First-principles data

Compound & Space group & Method & Result \\
\hline
monoclinic CaAl2TaS6 & P21 & r2SCAN & computed smallest direct band-gap energy Eg,dir 0.15 eV \\
rhombohedral ZnSbCl7 & R3m & r²SCAN+rVV10 & density ρ 2.82 g/cm^3; energy above the convex hull of competing phases 86 meV per atom; energy of cohesion 2.51 eV per atom \\
Ac2Co3O9 & I23 & r2SCAN & volume per atom 13 Å³ per atom \\
monoclinic HfTi3O5 & Cm & r²SCAN+U & ΔEf -2.9 eV per atom \\
hexagonal NbP & P63/mmc & r²SCAN+rVV10 & net magnetic moment μ 0.0 μB per atom \\
tetragonal Co2Pt8Be7Ga3 & P4/mmm & r2SCAN & volume per atom 12 Å³ per atom \\
monoclinic SeI2O6 & C2/c & r²SCAN+rVV10 & ΔEf -0.4 eV per atom \\
cubic Ba2GaSbO6 & Fm-3m & DD-r²SCANH with spin-orbit coupling & computed energy band gap 3.1 eV \\